formula; symmetry; system; theory; remark; result
intermetallic NbRu3; I4/mmm, tetragonal; -; r²SCAN; -; "DOS within ~0.2 eV of EF 1.003 states/eV per atom; mean magnitude of the group velocity on the Fermi surface 4.697 10⁵ m/s; Drude plasma energy ħω_p averaged over directions 7.209 eV; in-plane Drude plasma frequency 7.096 eV; c-axis unscreened plasma energy 7.429 eV; directionally averaged resistivity–mean free path product 5.689 10⁻¹⁶ Ω m²"
LuNi2Si2; I4/mmm; +2% uniaxial strain along [100]; PBEsol; without LO-TO splitting; highest Γ-point phonon frequency 437 cm^-1
RbCsS; F-43m; -; HLE17; doubtful; reciprocal of the direction-averaged inverse hole effective mass 3.035 m_e
GaAl2B2As5; R3m; -; r²SCAN; -; theoretical Eg (direct) 0.506 eV
Sc2InAlN4 (scandium indium aluminum nitride); C2/m, monoclinic; uniaxially strained by -0.8% along [100]; PET-MAD-S 1.6 (machine-learned potential); -; minimum optical phonon frequency ω_min at the Γ point (imaginary modes negative) 172.0 cm^-1
RhPdZnAl; P4mm; +3% uniaxial strain along [110], other dimensions held; r²SCAN; without LO-TO splitting; highest Γ-point phonon frequency 317 cm^-1
GaCl (gallium chloride); C2/m, monoclinic; -; LDA; -; theoretical Eg (direct) 0.176 eV
SnGe5Si2; Pmm2; -; HSE06; -; theoretical bandgap 0.5 eV
Ba2SrLu4O9; R3; -; MACE-MPA-0 (machine-learned potential); -; Debye temperature derived from elastic moduli 354.1 K
NaRhS2 (sodium rhodium sulfide); R-3m, rhombohedral; -; LDA; -; reciprocal of the direction-averaged inverse hole effective mass 1.158 m_e
K3NaSe2; P-4m2; on the lattice of K3NaTe2; MGGAC; -; theoretical Eg (direct) 2.638 eV
Ti4Ni4In2BiSb; I-4, tetragonal; -1% equibiaxial strain in (001); HSE06; without LO-TO splitting; highest Γ-point phonon frequency 275 cm^-1
In2Ga4P3Sb3; P3m1, trigonal; -; PET-OMat-S (machine-learned potential); -; "minimum optical phonon frequency ω_min at the Γ point (imaginary modes negative) 27.23 cm^-1; Tr(κL)/3 at 300 K 4.770 W m-1 K-1; κL (⊥ c, 300 K) 5.549 W m-1 K-1; c-axis component of the lattice thermal conductivity tensor at 300 K 3.214 W m-1 K-1; average κL at 300 K (isotopically pure) 4.811 W m-1 K-1"
ZrSn2S3Se3; P3m1; +1.5% uniaxial strain along [11-20], other dimensions held; r2SCAN+D3(BJ)-ATM; -; "energy relative to the unstrained structure 2.070 meV atom⁻¹; uniaxial stress (tension positive) 1.759 GPa"
InClBr2; Cm, monoclinic; -; r2SCAN+rVV10; doubtful: it includes the strain energy of another functional's geometry; heat of formation -1.3 eV per atom
GaAlSSe2; Cc, monoclinic; -; PBEsol; -; me* 0.21 m_e